Computed values

formula; symmetry; case; theory; remark; result
HgIn2S4; Fd-3m, no. 227; -; r2SCAN; -; magnetic moment per atom 0.00 μ_B/atom
RbGa2AlF8; Cmme, no. 67; -; r2SCAN+rVV10; -; "theoretical density 4.13 g/cm3; energy relative to the most stable decomposition products 54 meV atom⁻¹; atomisation energy per atom 4.59 eV per atom"
TiGaAlGe; P4/nmm, no. 129; (113) facet; LDA; -; surface energy σ 1.26 J m-2
MnAl2O5; C2/c; (10-1) surface; r2SCAN; may be polar; surface energy σ 1.66 J m-2
AuCrS2; R-3m; elements: metals; r2SCAN+rVV10; -; lowest antisite pair formation energy 3.89 eV
Y2Bi4O8Te; Cmmm, no. 65; -; r2SCAN+rVV10; -; magnetic moment per atom 0.00 μ_B/atom
NaY4GaS4; I4/m, no. 87; (310) facet; PBEsol; -; work function 3.28 eV
Rb8Hg2In5VTe16; P-42m, no. 111; -; r2SCAN+rVV10; -; magnetic moment per atom 0.00 μ_B/atom
LiMgMnIn13GaAs16; C2, no. 5; (10-1) facet; r2SCAN+rVV10; -; surface energy σ 0.71 J m-2
ReCoAlSi; F-43m, no. 216; -; r2SCAN; -; heat of formation -0.25 eV per atom
Ba2Al2S5; C2/c, no. 15; start: r²SCAN; G₀W₀@r2SCAN; -; "minimum direct G0W0 band gap (r2SCAN starting point) 5.29 eV; lowest direct bandgap relative to the fundamental bandgap (one-shot GW from r2SCAN) 0.12 eV"
Ca2PdAu; P4/mmm, no. 123; -; r2SCAN; -; compression modulus 57 GPa
SrLaPrCo2ThO8; P4mm, no. 99; (001) facet; r2SCAN; may be polar; surface energy σ 1.10 J m-2
Ta5B6; Cmmm, no. 65; -; r2SCAN; -; magnetic moment per atom 0.00 μ_B/atom
Ga27AsN26; I-4m2, no. 119; -; r2SCAN; -; "theoretical density 6.10 g/cm3; energy relative to the most stable decomposition products 52 meV atom⁻¹; atomisation energy per atom 4.37 eV per atom; N(EF) 0.02 per eV per atom"
Pt2Au3GeTe12; P2/m, no. 10; -; r2SCAN+rVV10; -; "theoretical density 9.11 g/cm3; energy relative to the most stable decomposition products 26 meV atom⁻¹; atomisation energy per atom 3.38 eV per atom; N(EF) 0.45 per eV per atom"